Calculated properties

Within r2SCAN+U, Mn2MgO4 (Imma) (at T = 300 K) is found to have a κ_L ∥ a (within one 100 nm grain) of 12 W/m·K, a κ_L along b in a single 100 nm grain of 9.5 W/m·K and an intragranular κ_lat along the c axis (grain size 100 nm) of 9.1 W/m·K.

Within r2SCAN, Ba2Cu7As6O24 (P-1) (at T = 600 K) is found to have a κ_L ∥ a (within one 100 nm grain) of 1.3 W/m·K, a κ_L along b in a single 100 nm grain of 0.96 W/m·K and an intragranular κ_lat along the c axis (grain size 100 nm) of 1.2 W/m·K.